First-principles data

compound & system & theory & remark & bond dissociation energy at 0 K [eV] \\
\hline
gas-phase dissociation MoCpCl(CO)2 → MoCpCl(CO) + CO & - & r2SCAN-D4//ωB97X-D3(BJ) & not checked against measurements; a ground state's spin is unsure & 1.72 \\
gas-phase dissociation SeHPh → SeH + Ph & - & ωB97M-V//ωB97X-D3(BJ) & not checked against measurements & 3.13 \\
the gas-phase dissociation RuOF2 → RuOF + F & - & PBE0-D3(BJ)//ωB97X-D3(BJ) & not checked against measurements; a ground state's spin is unsure & 4.18 \\
reaction TaOF₃(g) → TaOF₂(g) + F(g) & - & CCSD(T)//ωB97X-D3(BJ) & not checked against measurements & 6.52 \\
reaction RuF₂Cl₂(g) → RuF₂Cl(g) + Cl(g) & - & CCSD(T)//ωB97X-D3(BJ) & not checked against measurements; some of this molecule's thresholds have a large triples correction; a ground state's spin is unsure & 2.11 \\
dissociation of gaseous Ta(OH) into Ta and OH & - & B2GP-PLYP-D3(BJ)//ωB97X-D3(BJ) & not checked against measurements; includes a large, rough spin-orbit shift; spin-contaminated; an atom's spin-orbit lowering may be too small & 4.69 \\
gas-phase dissociation RuCpCl(CO)2 → RuCpCl(CO) + CO & - & B2GP-PLYP-D3(BJ)//ωB97X-D3(BJ) & not checked against measurements & 1.68 \\
reaction SCl₂(g) → SCl(g) + Cl(g) & - & ωB97M-V//ωB97X-D3(BJ) & not checked against measurements & 2.62 \\
gas-phase dissociation Si(O)Me → SiO + CH3 & - & CCSD(T)//ωB97X-D3(BJ) & not checked against measurements & 0.87 \\
reaction NOI(g) → NO(g) + I(g) & - & ωB97M-V//ωB97X-D3(BJ) & not checked against measurements & 0.42 \\
gas-phase dissociation CrO2HEt → Cr(O)HEt + O & - & B2GP-PLYP-D3(BJ)//ωB97X-D3(BJ) & not checked against measurements; the double hybrid and the other functionals disagree; spin-contaminated & 6.74 \\
gas-phase dissociation Me-amd → CH3NC(CH3)NCH2 + H & parent molecule: the neutral radical of the N,N'-dimethylacetamidinato ligand & ωB97M-V//ωB97X-D3(BJ) & not checked against measurements & 1.73 \\
the gas-phase dissociation TiF4(PH3) → TiF3(PH3) + F & - & r2SCAN-D4//ωB97X-D3(BJ) & not checked against measurements & 5.83 \\
gas-phase dissociation SiMe2(NCO) → SiMe2 + NCO & - & B2GP-PLYP-D3(BJ)//ωB97X-D3(BJ) & not checked against measurements & 4.26 \\
the gas-phase dissociation BF(NH2) → BF + NH2 & - & r2SCAN-D4//ωB97X-D3(BJ) & not checked against measurements & 3.64 \\
reaction ReS(g) → Re(g) + S(g) & - & CCSD(T)//ωB97X-D3(BJ) & not checked against measurements; a ground state's spin is unsure & 3.58 \\
the gas-phase dissociation SiEtCl3 → SiCl3 + C2H5 & - & B2GP-PLYP-D3(BJ)//ωB97X-D3(BJ) & not checked against measurements & 3.80 \\
reaction RuHF₃(g) → RuF₃(g) + H(g) & - & PBE0-D3(BJ)//ωB97X-D3(BJ) & not checked against measurements; a ground state's spin is unsure & 2.14 \\
reaction SiBrI₂(g) → SiI₂(g) + Br(g) & - & CCSD(T)//ωB97X-D3(BJ) & not checked against measurements & 2.20 \\
reaction SiF₃O(g) → SiF₃(g) + O(g) & - & r2SCAN-D4//ωB97X-D3(BJ) & not checked against measurements & 4.93 \\
gas-phase dissociation Ni(CO)3(NCMe) → Ni(CO)3 + MeCN & NCMe: acetonitrile & B2GP-PLYP-D3(BJ)//ωB97X-D3(BJ) & not checked against measurements & 1.14 \\
the gas-phase dissociation TiCl(NH2)3 → TiCl(NH2)2 + NH2 & - & PBE0-D3(BJ)//ωB97X-D3(BJ) & not checked against measurements & 3.45 \\
gas-phase dissociation HfCp2Cl2 → HfCp2Cl + Cl & - & PBE0-D3(BJ)//ωB97X-D3(BJ) & not checked against measurements & 4.57 \\
reaction GeClI₂(g) → GeClI(g) + I(g) & - & B2GP-PLYP-D3(BJ)//ωB97X-D3(BJ) & not checked against measurements & 0.99 \\